Calculated properties

* Mo2RhNi (space group P4/mmm): DFT (LDA) density of states within about 0.2 eV of the Fermi level 0.825 states/eV per atom, mean Fermi velocity 3.677 10⁵ m/s
* Pd3Se2 (space group R32): PBEsol+SOC density of states within about 0.2 eV of the Fermi level 0.371 states/eV per atom
* Al6AuBa (space group P4/mmm): SOGGA density of states within about 0.2 eV of the Fermi level 0.257 states/eV per atom
* In5Ti3 (space group Pmmm): LDA+SOC density of states within about 0.2 eV of the Fermi level 0.663 states/eV per atom